[RPBE ΔSCF on r2SCAN+rVV10 geometries] clean Ir(111), surface Ir atom (bonded to 9 Ir, and to N of the adsorbate; 0.1 Å above the adsorbate-free surface's top heavy atom; one of 2 alike) beside reacted SiH(NMe2)3 (split into C6H18N3Si (on Ir) and H (on Ir)), areal coverage of 0.98 per square nanometer (remark: its lab check passed, but had no case like this; other products may be lower): Fermi-referenced Ir 4f7/2 XPS binding energy calibrated to a single measured peak = 60.67 eV, ΔBE(Ir 4f7/2) vs. the substrate peak = -0.14 eV